r2SCAN+rVV10 run on polar orthorhombic (Pca21) ZrO2 with Ti on 6.25% of the cation sites, Zr30Ti2O64 SQS (one configuration), (001) film strained biaxially by +2%, collective polarization reversal with role reversal of polar and spacer layers (remark: this method missed its lab check; the path passes a structure below both polar states; probably an upper bound; real films switch at far lower fields) finished: intrinsic coercive field from the maximum slope of the switching path, forward = 29.6 MV/cm, intrinsic Ec from the steepest slope of the path (backward) = 22.4 MV/cm
DFT (r2SCAN) run on polar orthorhombic (Pca21) ZrO2 with Si on 6.25% of the cation sites, Zr30Si2O64 SQS (one configuration), (111) film strained biaxially by 0%, collective polarization reversal with role reversal of polar and spacer layers (remark: the same calculation in r2SCAN+rVV10 missed its lab check; real films switch at far lower fields) finished: intrinsic coercive field from the maximum slope of the switching path, forward = 16.5 MV/cm, intrinsic Ec from the steepest slope of the path (backward) = 15.5 MV/cm